First-principles data

## Ca2ZrNbN4 (space group P2/m)
r²SCAN results
mean Bader atomic volume of calcium: 11.4 Å^3
mean Bader atomic volume of zirconium: 10.9 Å^3
mean Bader atomic volume of niobium: 10.9 Å^3
mean Bader atomic volume of nitrogen: 14.1 Å^3

## Zr2NbSe4 (space group C2/m, #12)
r²SCAN results
shear modulus G: 43.1 GPa
E: 109 GPa
Poisson ratio: 0.27
density ρ: 6.29 g cm⁻³
B: 76.8 GPa
Ranganathan–Ostoja-Starzewski anisotropy index: 0.91

## AgPH2Se2 (space group C2/m, #12)
r2SCAN+rVV10 shifted to the HSE06 gap results
refractive index at 589 nm at 55° to the c axis: 2.44
n (E ∥ b, λ = 589 nm): 2.46
refractive index at 589 nm in a direction 31° from the a axis: 2.86

## Ba3SrIn (space group C2/m)
r²SCAN results
EFG Vzz (Sr): -1.68 ×10²¹ V/m²
Sr-site field-gradient asymmetry parameter: 0.58
magnitude of CQ(Sr): 12.4 MHz
highest nuclear quadrupole resonance frequency of strontium: 2.00 MHz
EFG Vzz (In): 4.39 ×10²¹ V/m²
In-site field-gradient asymmetry parameter: 0.52

## MgZr3 (space group Pmmn, #59)
r²SCAN results
maximum ρλ over the transport axes: 28.0 ×10⁻¹⁶ Ω m²

## TiTa2Sn (space group Cmcm)
r²SCAN results
D(EF) with spin-orbit interaction: 0.93 per eV per atom

## PbCd(CO3)2 (space group R-3, #148)
r²SCAN results
number of electrons in occupied 2p states per C atom: 1.4
centre of gravity of the occupied C 2p states with respect to the top of the valence band: -6.27 eV
number of electrons in occupied 2p states per O atom: 4.8
centre of gravity of the occupied O 2p states with respect to the top of the valence band: -3.52 eV

## C10H11Cl4GaN2 (space group Cmc21, #36)
r2SCAN+rVV10 shifted to the HSE06 gap results
refractive index extrapolated to infinite wavelength: 1.72
high-frequency dielectric constant: 2.96
index of refraction at 589 nm: 1.75
long-wavelength refractive-index anisotropy: 0.231
birefringence at a wavelength of 589 nm: 0.257
Abbe number: 29